DFT results

Calculations on InGa2Al2N5 [Cm] with PET-MAD-S 1.6+D3(BJ) (machine-learned potential) yield a min. optical phonon freq. at Γ (imag. as negative) of 118.5 cm⁻¹.